DFT results

[HSE] gallium(III) arsenide (GaAs), P-for-Ga substitution: distance from the P atom to its nearest neighbour, As (charge 0) = 2.42 Å, displacement of the P atom from the lattice site (charge 0) = 0.20 Å